Computed values

* amorphous 3:1:1 indium-gallium-zinc oxide, In atom (bonded to 6 O; 4.00 Å from the defect) at an O vacancy holding two H (charge 0; as two H on metals; the missing O was bonded to 3 In and 1 Zn; nearest metals In at 2.1 Å, In at 2.1 Å, Zn at 2.3 Å, In at 2.5 Å and Zn at 2.9 Å): DFT-r2SCAN (remark: not checked against measurements; a learned potential made the glass; with the core hole its sign may differ) In 1s XPS binding energy shift (initial-state approximation) referenced to the mean of all In sites in the defect-free film 0.11 eV, initial-state contribution to the In 1s binding energy shift, referenced to the same atom with no defect present 0.01 eV
* amorphous In-Ga-Zn oxide (In:Ga:Zn = 4:1:1), In atom (bonded to 5 O and 1 H; to 6 O without the defect; 1.92 Å from the defect) at interstitial H (charge -1; as H on metal; nearest metals Zn at 1.7 Å, In at 1.9 Å, In at 3.1 Å, Zn at 3.2 Å and In at 3.2 Å): DFT-r2SCAN (remark: not checked against measurements; a learned potential made the glass; usually not the lowest form at this charge; without the cell's charged background, about 0.2 eV higher per unit of positive charge; with the core hole its sign may differ) In 1s XPS binding energy shift (initial-state approximation) referenced to the mean of all In sites in the defect-free film -0.10 eV, initial-state contribution to the In 1s binding energy shift, referenced to the same atom with no defect present 0.40 eV
* amorphous form of In2O3, In atom (bonded to 5 O; 3.08 Å from the defect) at interstitial H (charge -1; as H on metal; nearest metals In at 1.8 Å, In at 2.0 Å, In at 2.9 Å, In at 3.1 Å and In at 3.1 Å): DFT-r2SCAN (remark: not checked against measurements; a learned potential made the glass; usually not the lowest form at this charge; includes a lasting rearrangement of the glass; without the cell's charged background, about 0.2 eV higher per unit of positive charge; with the core hole its sign may differ) In 1s XPS binding energy shift (initial-state approximation) referenced to the mean of all In sites in the defect-free film 0.05 eV, initial-state contribution to the In 1s binding energy shift, referenced to the same atom with no defect present 0.18 eV
* amorphous indium zinc oxide with an atomic In:Zn ratio of 2:1, In atom (bonded to 5 O; to 6 O without the defect; 3.94 Å from the defect) at interstitial H (charge -1; as a hydroxyl; nearest metals In at 2.4 Å, In at 2.6 Å, Zn at 2.7 Å, Zn at 2.7 Å and In at 2.8 Å): DFT-r2SCAN (remark: not checked against measurements; a learned potential made the glass; it may ionize in a larger cell; metals trap two of the electrons, and in HSE06 such forms are almost never as stable as charge +1; without the cell's charged background, about 0.2 eV higher per unit of positive charge; with the core hole its sign may differ) In 1s XPS binding energy shift (initial-state approximation) referenced to the mean of all In sites in the defect-free film 0.59 eV, initial-state contribution to the In 1s binding energy shift, referenced to the same atom with no defect present 0.50 eV
* amorphous 2:3:1 indium-gallium-zinc oxide, In atom (bonded to 6 O; 3.82 Å from the defect) at interstitial H (charge -1; as a hydroxyl; nearest metals Zn at 2.4 Å, Ga at 2.6 Å, In at 2.7 Å, In at 2.8 Å and Ga at 3.0 Å): DFT-r2SCAN (remark: not checked against measurements; a learned potential made the glass; it may ionize in a larger cell; metals trap two of the electrons, and in HSE06 such forms are almost never as stable as charge +1; without the cell's charged background, about 0.2 eV higher per unit of positive charge; with the core hole its sign may differ) In 1s XPS binding energy shift (initial-state approximation) referenced to the mean of all In sites in the defect-free film -0.22 eV, initial-state contribution to the In 1s binding energy shift, referenced to the same atom with no defect present -0.30 eV
* amorphous indium zinc oxide with an atomic In:Zn ratio of 5:1, In atom (bonded to 5 O and 1 H; to 6 O without the defect; 2.14 Å from the defect) at an O vacancy holding one H (charge +1; as H on metal; the missing O was bonded to 3 In; nearest metals In at 1.9 Å, In at 2.0 Å, In at 2.1 Å, In at 3.6 Å and In at 3.7 Å): DFT-r2SCAN (remark: not checked against measurements; a learned potential made the glass; without the cell's charged background, about 0.2 eV higher per unit of positive charge; with the core hole its sign may differ) In 1s XPS binding energy shift (initial-state approximation) referenced to the mean of all In sites in the defect-free film 0.52 eV, initial-state contribution to the In 1s binding energy shift, referenced to the same atom with no defect present 0.66 eV
* amorphous indium gallium oxide with an atomic In:Ga ratio of 2:1, In atom (with a share of the trapped electrons; neighbours O at 2.15, 2.21, 2.34 and 2.45 Å; nearest metal Ga at 3.07 Å; 3.48 Å from the defect) at an O vacancy holding one H (charge -1; as H on metal; the missing O was bonded to 2 In and 1 Ga; nearest metals Ga at 1.8 Å, In at 2.0 Å, In at 2.4 Å, In at 3.4 Å and In at 3.5 Å): DFT-r2SCAN (remark: not checked against measurements; a learned potential made the glass; it may ionize in a larger cell; metals trap two of the electrons, and in HSE06 such forms are almost never as stable as charge +1; includes a lasting rearrangement of the glass; without the cell's charged background, about 0.2 eV higher per unit of positive charge; with the core hole its sign may differ) In 1s XPS binding energy shift (initial-state approximation) referenced to the mean of all In sites in the defect-free film 0.19 eV, initial-state contribution to the In 1s binding energy shift, referenced to the same atom with no defect present 0.18 eV
* amorphous 2:1:3 indium-gallium-zinc oxide, In atom (bonded to 5 O; 3.90 Å from the defect) at interstitial H (charge +1; as a hydroxyl; nearest metals Ga at 2.5 Å, In at 2.5 Å, Ga at 2.8 Å, Zn at 2.9 Å and In at 2.9 Å): DFT-r2SCAN (remark: not checked against measurements; a learned potential made the glass; without the cell's charged background, about 0.2 eV higher per unit of positive charge; with the core hole its sign may differ) In 1s XPS binding energy shift (initial-state approximation) referenced to the mean of all In sites in the defect-free film 0.23 eV, initial-state contribution to the In 1s binding energy shift, referenced to the same atom with no defect present -0.01 eV
* amorphous InGaZnO4 (cooled at 3 K/ps), In atom (bonded to 6 O; 3.37 Å from the defect) at interstitial H (charge +1; as a hydroxyl; nearest metals Ga at 2.5 Å, In at 2.7 Å, Ga at 2.9 Å, In at 3.1 Å and Zn at 3.1 Å): DFT-r2SCAN (remark: not checked against measurements; a learned potential made the glass; without the cell's charged background, about 0.2 eV higher per unit of positive charge; with the core hole its sign may differ) In 1s XPS binding energy shift (initial-state approximation) referenced to the mean of all In sites in the defect-free film -0.25 eV, initial-state contribution to the In 1s binding energy shift, referenced to the same atom with no defect present 0.02 eV
* amorphous In-Ga-Zn oxide (In:Ga:Zn = 10:1:1), In atom (bonded to 6 O; to 5 O without the defect; 2.20 Å from the defect) at an O vacancy (charge +2; the missing O was bonded to 4 In; nearest metals In at 2.1 Å, In at 2.2 Å, In at 2.5 Å, In at 2.7 Å and In at 3.0 Å): DFT-r2SCAN (remark: not checked against measurements; a learned potential made the glass; includes a lasting rearrangement of the glass; without the cell's charged background, about 0.2 eV higher per unit of positive charge; with the core hole its sign may differ) In 1s XPS binding energy shift (initial-state approximation) referenced to the mean of all In sites in the defect-free film -0.17 eV, initial-state contribution to the In 1s binding energy shift, referenced to the same atom with no defect present -0.13 eV
* amorphous In-Ga oxide (In:Ga = 1:1), In atom (bonded to 5 O; 3.98 Å from the defect) at an O vacancy with one H 3.2 Å away (charge -1; as H on metal; the missing O was bonded to 3 In and 1 Ga; the metals nearest to the vacant site are Ga at 1.7 Å, In at 1.8 Å, In at 2.5 Å, Ga at 3.6 Å and Ga at 3.7 Å): DFT-r2SCAN (remark: not checked against measurements; a learned potential made the glass; metals trap two of the electrons, and in HSE06 such forms are almost never as stable as charge +1; without the cell's charged background, about 0.2 eV higher per unit of positive charge; with the core hole its sign may differ) In 1s XPS binding energy shift (initial-state approximation) referenced to the mean of all In sites in the defect-free film 0.42 eV, initial-state contribution to the In 1s binding energy shift, referenced to the same atom with no defect present 0.02 eV
* amorphous indium gallium oxide with an atomic In:Ga ratio of 3:1, In atom (bonded to 5 O; to 6 O without the defect; 2.50 Å from the defect) at an O vacancy (charge 0; the missing O was bonded to 2 In and 2 Ga; nearest metals Ga at 1.7 Å, In at 2.3 Å, Ga at 2.4 Å, In at 2.5 Å and Ga at 3.5 Å): DFT-r2SCAN (remark: not checked against measurements; a learned potential made the glass; the structure isn't a minimum in HSE06; it may ionize in a larger cell; with the core hole its sign may differ) In 1s XPS binding energy shift (initial-state approximation) referenced to the mean of all In sites in the defect-free film 0.08 eV, initial-state contribution to the In 1s binding energy shift, referenced to the same atom with no defect present 0.17 eV